Calculated properties

We ran LAK on r2SCAN geometries on zirconium-doped InAs (F-43m) with a dopant concentration of 5.6×10²⁰ atoms/cm³ (3.12% of the indium replaced) (periodic array of neutral dopants, at the undoped r2SCAN+rVV10 lattice, site symmetry 222, no spin-orbit coupling) (remark: not checked against measurements; another form is close in energy, and other methods may prefer it; dopant states pin the Fermi level, so the carrier count is an estimate) and found that its Fermi level above the conduction band edge (undoped host with as many electrons in rigid bands) is 0.354 eV and its density of states at the Fermi level (undoped host with as many electrons in rigid bands) is 1e+20 per eV per cm³.

When Sb-doped Si₃Ge (P-4m2, 1.56% of Ge sites substituted, 1.9×10²⁰ cm⁻³) (ordered alloy phase, periodic dopants in the neutral charge state, undoped r2SCAN lattice vectors, spin-orbit effects omitted) is calculated with r2SCAN (remark: not checked against measurements), the dopant scattering potential for electrons (rms matrix element times cell volume, between states 0.40 Å⁻¹ apart and 0.20 eV from the band edge) is 40 eV Å³.

We ran r2SCAN+rVV10 with HSE06 band edges on interstitial Si in Ge4Se3S (P-1) (an ordered alloy, in the growth that favours it most, with chemical potentials relative to the elements of -1.06 eV for Si) (remark: a lower state may be missing; not checked against measurements) and found that its formation energy with Fermi level in mid gap is 2.92 eV.

When a Ga atom (bonded to 4 O; 3.03 Å from the defect) at an O vacancy (charge 0; the missing O was bonded to 2 In and 1 Ga; nearest metals In at 1.6 Å, Ga at 1.8 Å, In at 2.7 Å, Ga at 3.0 Å and Ga at 3.3 Å) in amorphous In-Ga mixed oxide with a molar In-to-Ga ratio of 1:2 is calculated with HSE06 on r2SCAN geometries (remark: such values missed their lab check; a learned potential made the glass), the quadrupole coupling C_Q of ⁷¹Ga is 25.1 MHz.

When Be on Al's site in Al4Sb3As (P-43m) (an ordered alloy, in the growth that favours it most, with chemical potentials relative to the elements of 0 eV for Be and -0.48 eV for Al) is calculated with r2SCAN+rVV10 with HSE06 band edges + a hydrogenic model with r2SCAN's band mass (remark: not checked against measurements), the formation energy with Fermi level at valence band top (charge 0) is 0.97 eV.

When a surface Hf atom (bonded to 6 O, and to O of the adsorbate; 3.0 Å below the adsorbate-free surface's top heavy atom) beside the adsorbed product of the step O-H* + Ti(OiPr)4 → O-Ti(OiPr)3* + iPrOH on amorphous HfO2 with 6.7 OH per nm² (coverage 0.84 per nm²) is calculated with HSE06 ΔSCF on r2SCAN+rVV10 geometries (remark: its lab check passed, but had no case like this; one small patch, and a learned potential made the glass; the product may have lower forms; less sure for a transition metal in a compound), the core-level Hf 4f7/2 binding-energy shift (relative to the substrate's own line) is 0.51 eV.

When an O atom (bonded to 3 Ga; 3.73 Å from the defect) at interstitial H (charge +1; as a hydroxyl; nearest metals Ga at 2.3 Å, Ga at 2.8 Å, Ga at 2.9 Å, Zn at 2.9 Å and Ga at 3.1 Å) in amorphous Ga-Zn mixed oxide with a molar Ga-to-Zn ratio of 5:1 is calculated with r2SCAN (remark: not checked against measurements; a learned potential made the glass; without the cell's charged background, about 0.2 eV higher per unit of positive charge; with the core hole its sign may differ), the initial-state O 1s binding-energy shift (relative to its element's mean in the defect-free film) is 0.91 eV and the initial-state O 1s binding-energy shift (relative to the same atom without the defect) is 0.16 eV.

We ran PBEsol on hexagonal Co (cobalt) (P6₃/mmc) ((101̄0) biaxial tension, equal in-plane strains, zero out-of-plane normal stress) (remark: past the first instability in PBEsol) and found that its lowest phonon frequency (over a small supercell's wavevectors without the translations, negative if imaginary, at 8% biaxial strain) is -2.34 THz and its lowest phonon frequency (over a small supercell's wavevectors without the translations, negative if imaginary, at 10% biaxial strain) is -3.80 THz.

We ran harmonic transition-state theory on r2SCAN+rVV10//rev-vdW-DF2 on the reaction Mo(NH3)Cp2* → MoCp2* + NH3* on Mo/N-terminated β-Mo2N(001) (remark: the same calculation in rev-vdW-DF2 missed its lab check on barriers; an adsorbate's ring lies on the surface, and has nearly left its metal; the program warned about an electronic state; the barrier may be far too high, as the path may not begin at the reactant's lowest pose) and found that its log10 of the backward rate constant in s⁻¹ (300 °C, per site at unit coverages) is 0.6.

When a surface O atom (bonded to 2 H and Zn; donating an H bond to F, donating an H bond to O; 0.5 Å above the adsorbate-free surface's top heavy atom) beside intact adsorbed MoF6 on (0001)-oriented wurtzite-phase ZnO, surface-hydroxylated to 5.6 bridging OH groups/nm² (areal coverage of 0.92 per square nanometer) is calculated with r2SCAN ΔSCF on r2SCAN+rVV10 geometries (remark: its lab check passed, but had no case like this; the slab has an unscreened polarization field; partly dissociated, with a bond stretched by over 18%; the slab's own field lowers the top's lines by roughly 0.2 eV against the substrate's; a bond of the surface opens), the core-level O 1s binding energy (from the vacuum level of the adsorbate-free surface, calibrated to one measured line) is 536.07 eV, the core-level O 1s binding-energy shift (relative to the substrate's own line) is 2.79 eV and the initial-state part of the O 1s shift (relative to the substrate's own line) is 0.91 eV.

When the second transition state in the aqueous cleavage of the Si-O bond of Si(OSiH3)(OH)2-OSiH3 (a cluster model of SiO2) by HF2⁻ (6 further explicit waters, etchant at 1 mol/L, associative path; at this point: H transfer) is calculated with ωB97M-V/SMD//B3LYP-D4, the Si-O Wiberg bond order (bond to the leaving group) is 0.42, the intrinsic atomic orbital charge on the central Si is 1.91 e and the intrinsic atomic orbital charge on the leaving O is -0.92 e.

We ran PBEsol ΔSCF on r2SCAN geometries on an Y_Ge-Si_Ge pair in α-quartz germania (P3₁21) (charge -1, atom: Si with 4 O at 1.58 to 1.65 Å, part of the defect) (remark: such values missed their lab check; the frozen core may make Si's shifts 10 to 20% too large) and found that its core-level Si 2p binding-energy shift (relative to Si on Ge's site at charge 0) is -1.16 eV.